{"formula": "Si(100)-2×1 with the dangling bond of every dimer atom saturated by one F", "case": "etch step (*Si)2(*SiF)Si• + NF3(g) → (*Si)2(*SiF)SiF + NF2(g) (the dangling bond taking F from NF3), cell area 1.18 nm²", "xc": "transition-state theory on RPBE//r2SCAN+rVV10", "remark": "r2SCAN+rVV10 missed its lab check on barriers; semilocal DFT tends to lower or remove radicals' barriers", "base-10 logarithm of the reaction rate in s⁻¹ per unoccupied site, starting from the gaseous reactant at 1 Torr and 25 °C": -1.0, "base-10 logarithm of the reaction rate in s⁻¹ per unoccupied site, starting from the gaseous reactant at 1 Torr and 250 °C": 0.7, "base-10 logarithm of the reaction rate in s⁻¹ per unoccupied site, starting from the gaseous reactant at 1 Torr and 600 °C": 1.8}
{"formula": "OH-terminated α-cristobalite SiO2(101), 4.9 single SiOH/nm²", "case": "reaction O-SiMe3* + N2O → O-SiMe2(OMe)* + N2 (oxidant's insertion; following O-H* + SiMe3(NMe2) → O-SiMe3* + HNMe2; the grafted Si is bonded to one O of the surface), 1.63 nm² supercell", "xc": "transition-state theory on ωB97M-V//r2SCAN+rVV10", "remark": "not checked against measurements", "log₁₀ of the rate of crossing the barrier from the gas, per free site, in s⁻¹, at p = 1 Torr and T = 100 °C": -31.1, "log₁₀ of the rate of crossing the barrier from the gas, per free site, in s⁻¹, at p = 1 Torr and T = 200 °C": -24.1, "log₁₀ of the rate of crossing the barrier from the gas, per free site, in s⁻¹, at p = 1 Torr and T = 300 °C": -19.5, "log₁₀ of the rate of crossing the barrier from the gas, per free site, in s⁻¹, at p = 1 Torr and T = 400 °C": -16.2, "log10 of the rate constant in s⁻¹ from the adsorbed state at 100 °C": -24.9, "log10 of the rate constant in s⁻¹ from the adsorbed state at 200 °C": -17.1}